Computed values

HSE06 predicts that Lu2UHfO8 (I-4m2, #119) has an E_f of -3.53 eV/atom.

r2SCAN gives Fe2RhPt2Al (P2/m, #10) an E_f of -0.57 eV/atom.

r2SCAN predicts that AlPaBr6Cl2 (C2) has an E_f of -1.58 eV/atom.

r2SCAN+rVV10 gives ZrInBi (P4/nmm, #129) an E_f of -0.33 eV/atom.

r2SCAN predicts that MgHf6N3S6 (P-31m) has an E_f of -1.78 eV/atom.

r2SCAN+rVV10 predicts that BaMgGa2 (I41/amd, #141) has an E_f of -0.20 eV/atom.

r2SCAN+rVV10 gives GdGe15Te31I (P1, #1) an E_f of -0.09 eV/atom.

r2SCAN predicts that CrZrNb10Te16 (Pm, #6) has an E_f of -0.56 eV/atom.